Simulation summary

Calculations on gallium on the arsenic site next to arsenic-site tellurium (GaAs–TeAs) in zincblende gallium(III) arsenide (#216) (charge 0, spin 1/2, about Cs symmetry, nucleus: As with 4 Ga at 2.46 to 2.47 Å, 3.99 Å from the atom with the most spin) with HSE06 (remark: the isotropic part lacks core polarization; in a test radical the isotropic part was over 25% off the all-electron value) yield a smallest-magnitude principal value of the ⁷⁵As hyperfine tensor of 30.0 MHz, a ⁷⁵As A-tensor principal value (second largest in magnitude) of 33.3 MHz and a principal HFCC A(⁷⁵As), greatest in magnitude of 102 MHz.